First-principles data

Zn2CoSc3 (space group P4/mmm) was studied in DFT (r2SCAN), where its transverse speed of sound in a polycrystal equals 3.267 km/s and its elastic Debye temperature equals 414.9 K.
Within DFT (r2SCAN), CoIr (space group R3m) (remark: not the ground state) is found to have a density of states within about 0.4 eV of the Fermi level of 1.049 states/eV per atom, a spin polarisation near the Fermi level of -37.61 % and a largest spin moment on one atom of 2.109 μB.
SnWTa2S8 (space group P1) was studied in LDA (VWN), where its density of states within about 0.4 eV of the Fermi level equals 0.379 states/eV per atom.
Within SevenNet-0+D3(BJ) (machine-learned potential), ordered Cd0.5Hg0.5Se (space group Cm) is found to have an energy of formation of -0.4 eV per atom.